DFT results

Formula & Case & Theory & Remark & Result \\
\hline
monoclinic hafnium oxide & Sc–vacancy complex (ScHf–VO), on the O site with 3 Hf neighbours at a mean 2.08 Å, net spin 0 μB at charge +1 and 1 μB at charge 0, in a metastable form at charge 0 & HISS & this method missed its lab check & (1+/0) donor level above the valence band 4.72 eV; (1+/0) donor level below the conduction band 1.85 eV \\
additional W atom in phosphosilicate glass (PSG) containing one P atom for every eight Si atoms & mean over cells' lowest sites & r2SCAN & not checked against measurements; the glass is a bond-switching model & (3+/2+) triple donor level above the valence band 0.62 eV; (2+/1+) double donor level above the valence band 1.08 eV; (1+/0) donor level above the valence band 1.94 eV \\